| Compound | Space group | System | Theory | Remark | Result | expt. |
|---|---|---|---|---|---|---|
| Hf2N2Se | P63/mmc | Se on N's site | HSE06 hybrid DFT | - | transition level above valence band (+1/0) 1.46 eV; transition level below conduction band (+1/0) 0.01 eV | - |
| Ba2NiWO6 | Fm-3m | neutral Ni vacancy, Ni-rich | r2SCAN+U | - | change of net moment 0.0 μB | - |
| tetragonal zirconium(IV) oxide (ZrO2) | P4_2/nmc | Zn_i center | DD-RSH-CAM | further charges may be stable | transition level above valence band (+2/0) 5.66 eV; transition level below conduction band (+2/0) 1.00 eV | - |
| monoclinic yttrium oxyorthogermanate (Y2GeO5) | C2/c | (001) surface, terminated by Y over O, from the bulk band edges | r2SCAN meta-GGA | - | electron affinity 1.28 eV | - |
| monoclinic strontium nickel indium oxide (Sr3NiInO6) | C2/c | - | r2SCAN+U | - | volume 13.6 Å³ per atom | - |
| monoclinic ordered Hf0.5Zr0.5O2 | Pc | Si_Hf-V_Hf complex, an ordered alloy | HSE06 hybrid DFT | Si_Hf–v_Hf(+1) can rearrange into a lower defect; the host may rearrange around Si_Hf–v_Hf(+1); a lower state of Si_Hf–v_Hf(+1) may be missing; shallow levels aren't counted | highest stable charge 1 e | - |
| trigonal Se | P3121 | (11-20) surface, ending in Se over 2 Se, from the bulk band edges | HSE06 hybrid DFT | - | electron affinity 4.03 eV | Se (P3121): electron affinity = 3.7 eV |
| famatinite Cu3SbS4 | I-42m | (102) surface, terminated by S over Cu3SbS2 | r2SCAN meta-GGA | - | work function 5.38 eV | - |
| TiCuIn | Cmcm | (010) surface, ending in TiIn over Cu | r2SCAN meta-GGA | - | outer atoms move out from slab middle (In) 0.16 Å; outer atoms move out from slab middle (Ti) -0.10 Å | - |
| PrNi | Cmcm | (001) surface, ending in PrNi over PrNi | r2SCAN meta-GGA | - | outer atoms move out from slab middle (Pr) -0.03 Å; outer atoms move out from slab middle (Ni) -0.30 Å | - |
| tetragonal manganese tin telluride (MnSn4Te5) | I4 | (100) surface, terminated by Sn over Te and, on the other side, terminated by SnTe over MnTe | r2SCAN+rVV10 | - | mean surface energy 0.39 J/m²; mean tensile surface stress averaged over directions -0.2 N/m | - |
| rhombohedral ScSiSe3 | R-3 | V_Se center, in the growth that favours it most | r2SCAN+rVV10 with HSE06 band edges | - | formation energy with Fermi level at valence band top (charge +2) 0.59 eV; formation energy with Fermi level at valence band top (charge +1) 1.49 eV; formation energy with Fermi level at valence band top (charge 0) 2.40 eV | - |